DFT results

Zr6Fe14Co8Zn (R3m) by r2SCAN meta-GGA => formation energy from the elements -0.18 eV per atom